{"formula": "Tl2H2I3Br", "sg": "Fmm2", "case": "-1% biaxial strain in the (001) plane", "xc": "HISS", "min. optical phonon freq. at Γ (imag. as negative) [cm⁻¹]": -26.89}
{"formula": "epsilon1-Cu3Ge", "sg": "Pmmn", "case": "+3% biaxial strain in the (010) plane, other dimensions held", "xc": "r2SCAN", "min. optical phonon freq. at Γ (imag. as negative) [cm⁻¹]": 86.78}
{"formula": "CsNaSe", "sg": "P4_2/mmc", "xc": "r2SCAN", "min. optical phonon freq. at Γ (imag. as negative) [cm⁻¹]": -68.09}
{"formula": "CsNaHgTe2", "sg": "I-4m2", "xc": "PBEsol", "min. optical phonon freq. at Γ (imag. as negative) [cm⁻¹]": 43.93}
{"formula": "Cs3PS3", "sg": "R3m", "case": "-1.5% uniaxial strain along [1-100]", "xc": "r2SCAN", "min. optical phonon freq. at Γ (imag. as negative) [cm⁻¹]": 41.77, "one-third of the trace of the high-frequency dielectric tensor": 3.710, "n_avg (long-wavelength limit, mean over directions)": 1.926}
{"formula": "CsInCl2", "sg": "R-3m", "case": "on the lattice of CsInBr2", "xc": "PBEsol", "min. optical phonon freq. at Γ (imag. as negative) [cm⁻¹]": -30.09, "one-third of the trace of the high-frequency dielectric tensor": 3.189, "n_avg (long-wavelength limit, mean over directions)": 1.786, "birefringence n∥ − n⊥ relative to the optic axis": -0.065}
{"formula": "AuInGa2", "sg": "P4/mmm", "xc": "r2SCAN", "min. optical phonon freq. at Γ (imag. as negative) [cm⁻¹]": -27.00}
{"formula": "La2AgIn3", "sg": "P3m1", "case": "at 3 GPa", "xc": "PET-MAD-S 1.6 (machine-learned potential)", "min. optical phonon freq. at Γ (imag. as negative) [cm⁻¹]": 78.32}
{"formula": "Ga3PSb2", "sg": "P3m1", "xc": "r2SCAN", "min. optical phonon freq. at Γ (imag. as negative) [cm⁻¹]": 44.38}
{"formula": "ScPo", "sg": "P63/mmc", "xc": "r2SCAN", "min. optical phonon freq. at Γ (imag. as negative) [cm⁻¹]": 88.53}
{"formula": "K2AuF", "sg": "R-3m", "xc": "HSE06", "min. optical phonon freq. at Γ (imag. as negative) [cm⁻¹]": 67.27}
{"formula": "KBiSTe", "sg": "R3m", "xc": "r2SCAN", "min. optical phonon freq. at Γ (imag. as negative) [cm⁻¹]": 58.77, "mean κ_lat (T = 300 K) [W/mK]": 1.205, "in-plane (⊥ c) lattice thermal conductivity at 300 K [W/mK]": 1.383, "c-axis lattice thermal conductivity at 300 K [W/mK]": 0.849, "Tr(κL)/3 at 300 K with zero isotopic mass variance [W/mK]": 1.207}